DFT results

0.25 ML O(hcp)/Ru(0001)-(2×2), C atom (bonded to 3 H and N; C-N 1.46 Å) of intact adsorbed Hf(NEtMe)4, coverage 0.57 per nm² by PBEsol ΔSCF on r²SCAN+rVV10 geometries (remark: not checked against measurements; the hole is probably overscreened in this small cell; a charge-transfer final state, so the main line may lie higher) → core-level C 1s binding-energy shift (relative to C bonded to 3 H and N in gaseous Hf(NEtMe)4, a mean over 4 such atoms, after adding the adsorbate-free surface's work function) 0.79 eV
α-cristobalite SiO2(101) with 4.9 single silanols per nm², C atom (in a molecule with no bond to the surface; bonded to 3 H and O; one of 3 alike) of intact adsorbed SiPh(OMe)3, coverage 0.61 per nm² by HSE06 ΔSCF on r²SCAN+rVV10 geometries (remark: not checked against measurements) → core-level C 1s binding-energy shift relative to C bonded to 3 H and O in gaseous SiPh(OMe)3 0.33 eV
a-Al2O3 functionalized with OH at 7.2 groups/nm², C atom (bonded to 4 C; one of 2 alike) of intact adsorbed 2,2,6,6-tetramethyl-3,5-heptanedione (enol), coverage 0.45 per nm² by HSE06 ΔSCF on r²SCAN+rVV10 geometries (remark: not checked against measurements; one small patch, and a learned potential made the glass; the surface is metastable, as it has a lower form) → core-level C 1s binding-energy shift (relative to C bonded to 4 C in gaseous Hthd, a mean over 2 such atoms) -0.04 eV
SiO2 on (11-20)-oriented SiC (4H polytype), C atom (bonded to 1 H at 1.09 Å and 3 Si at 1.79 to 1.84 Å; bonded to the added H; 1.0 Å into the 4H-SiC from the interface) at N on C's site with added H (charge 0; 2.1 Å into the 4H-SiC from the interface) in a stack by PBEsol ΔSCF on HSE06 geometries (remark: atoms' shifts narrowly missed their lab check; one small model of the interface) → C 1s core-level shift relative to the mean binding energy inside defect-free 4H-SiC -0.30 eV, C 1s initial-state shift with respect to the average binding energy in the interior of the 4H-SiC without the defect -0.82 eV, C 1s final-state shift with respect to the mean line in the interior of pristine 4H-SiC 0.52 eV